{"formula": "monoclinic La4Sb3S", "sg": "P2/c", "xc": "DFT-r2SCAN", "ΔHf [eV per atom]": -1.73}
{"formula": "orthorhombic W2Ir3B5", "sg": "Imm2", "xc": "DFT-r2SCAN", "ΔHf [eV per atom]": -0.38}
{"formula": "Cu15Ge4", "sg": "I-43d", "xc": "DFT-r2SCAN", "ΔHf [eV per atom]": 0.01}
{"formula": "TbCu4Au", "sg": "F-43m", "xc": "DFT-r2SCAN", "ΔHf [eV per atom]": -0.36}
{"formula": "rhombohedral Dy4Se3", "sg": "R-3m", "xc": "r2SCAN+rVV10", "ΔHf [eV per atom]": -1.74}
{"formula": "rhombohedral Ba3Y4O9", "sg": "R32", "xc": "r2SCAN+rVV10", "ΔHf [eV per atom]": -3.52}
{"formula": "rhombohedral MgIn2SnO6", "sg": "R3", "xc": "DFT-r2SCAN", "ΔHf [eV per atom]": -2.07}
{"formula": "tetragonal CaFeO2", "sg": "P-421m", "xc": "r2SCAN+U", "ΔHf [eV per atom]": -2.35}